## M'-type lutetium tantalate, vanadium on the Ta site, 1 in 4
WC results
remark: doubtful: it includes the strain energy of another functional's geometry
substitution energy E_sub: 2.1 eV

## AgCl3Mg in P-31m, Al on the Mg site, 1 in 6
DFT (r2SCAN) results
substitution energy E_sub: 3.2 eV